First-principles data

Q: What does DFT-r2SCAN give for Sr2ZrRuO6 (space group I4/m)?
A: The lattice constant a is 5.667 Å, the lattice constant c is 8.123 Å, the density is 5.901 g/cm³, the mean distance to the nearest neighbour is 2.125 Å, the shortest distance from Ru to its first shell of neighbours is 1.983 Å and the longest distance from Ru to its first shell of neighbours is 1.989 Å.

Task: estimate the PBE+U result for Na2V6O13 (space group C2/m).
Answer: lattice constant a 12.17 Å, lattice constant b 3.771 Å, lattice constant c 10.91 Å and β of the conventional cell 99.30 °

Task: estimate the rev-vdW-DF2 result for SiC (silicon carbide) (space group #160).
Answer: lattice constant a 3.095 Å, lattice constant c 21.78 Å, density 2.210 g/cm³ and mean distance to the nearest neighbour 1.787 Å
As measured, SiC (α, P63mc) has a density of 3.2 g/cm³ (ceramic, sintered).

Task: estimate the DFT-PBEsol result for CrReS6 (space group #83) (at 10 GPa).
Answer: lattice constant a 5.684 Å, lattice constant c 4.367 Å, density 5.068 g/cm³, mean distance to the nearest neighbour 2.110 Å, shortest distance from Re to its first shell of neighbours 2.183 Å and longest distance from Re to its first shell of neighbours 2.290 Å

Q: What does DFT-PBE give for Ti2PtNiSi4 (space group #6) (+1% biaxial strain in the (010) plane)?
A: The lattice constant a is 5.980 Å, the lattice constant b is 2.909 Å, the lattice constant c is 6.705 Å, the density is 6.575 g/cm³, the mean distance to the nearest neighbour is 2.463 Å and the shortest distance from Si to its first shell of neighbours is 2.395 Å.

Task: estimate the DFT-PBEsol result for GdGaAl2O6 (space group #8).
Answer: lattice constant a 12.53 Å, lattice constant b 3.175 Å, lattice constant c 5.923 Å, density 5.403 g/cm³, mean distance to the nearest neighbour 1.843 Å and β of the conventional cell 100.4 °

Task: estimate the DFT-PBEsol result for Mn5Si3 (space group P63/mcm).
Answer: lattice constant a 6.680 Å, lattice constant c 4.543 Å, density 6.789 g/cm³, mean distance to the nearest neighbour 2.288 Å, shortest distance from Si to its first shell of neighbours 2.293 Å and longest distance from Si to its first shell of neighbours 2.679 Å
As measured, it has a = 6.91, c = 4.81 Å (D8_8) and a density of 6.02 g/cm³ (X-ray).

Q: What does DFT-PBEsol give for CoAl5 (space group #167)?
A: The lattice constant a is 4.668 Å, the lattice constant c is 27.20 Å, the density is 3.763 g/cm³ and the mean distance to the nearest neighbour is 2.675 Å.